wurtzite AlN (space group P63mc), H_i–Be_Al, M_tot = 1 μ_B at q = -1, M_tot = 0 μ_B at q = -2
functional: HISS
remark: one charge is never the lowest (negative U); the pair isn't bound at some charges; such values missed their lab check
emission linewidth at 0 K for electron capture by the -1 charge state: 0.89 eV
full width at half maximum of the emission band at 0 K for hole capture at charge -2: 0.69 eV

zinc-blende GaAs (space group F-43m), point defect F_As, M_tot = 0 μ_B at q = +2, M_tot = 1 μ_B at q = +1
functional: HSE
remark: one charge is never the lowest (negative U); such values missed their lab check
emission linewidth at 0 K for electron capture by the +2 charge state: 0.10 eV

c-Si, Zn_Si–Sn_Si, M_tot = 1 μ_B at q = -1, M_tot = 0 μ_B at q = -2
functional: HISS
remark: such values missed their lab check
full width at half maximum of the emission band at 0 K for hole capture at charge -2: 0.14 eV

C-type Y2O3, point defect Sb_Y, on Y bonded to 6 O at 2.28 Å on average, magnetization 0 μB per cell at charge 0 and 1 μB per cell at charge -1, not the lowest-energy form at charge -1
functional: HISS
remark: one charge is never the lowest (negative U); the host also self-traps holes; such values missed their lab check
full width at half maximum of the emission band at 0 K for hole capture at charge -1: 0.50 eV

4H-SiC (space group P63mc), Mg on Si's site next to a vacancy of Si, on the quasi-cubic site of Si and the quasi-cubic site of Si, net spin 1 μB at charge +1 and 0 μB at charge 0
functional: DD-r²SCAN
remark: the spin is unsure; may be a broken-symmetry spin state; the same atoms are lower as another defect; such values missed their lab check
emission linewidth at 0 K for electron capture by the +1 charge state: 0.42 eV

wurtzite GaN (space group P63mc), Ge on Ga's site next to Li on Ga's site, net spin 1 μB at charge 0 and 0 μB at charge -1
functional: HISS
remark: such values missed their lab check
emission linewidth at 0 K for electron capture by the 0 charge state: 0.49 eV